crystal; space group; system; functional; result
CaCuP; P63/mmc; Mg substituting for Cu, 1 in 8; DFT-r2SCAN; "unit-cell edge length a 4.035 Å; cell parameter along the c axis 8.031 Å; mean distance between the dopant and its 3 nearest neighbours 2.415 Å; ΔV_atom/V_atom 2.709 %"
GaIn₂P₃; P3m1; magnesium-on-indium substitution (Mg_In) (site 2 of 2), 1 of 8 replaced; DFT-PBEsol; "unit-cell edge length a 4.027 Å; cell parameter along the c axis 9.996 Å; mean distance between the dopant and its 4 nearest neighbours 2.488 Å; ΔV_atom/V_atom -0.689 %"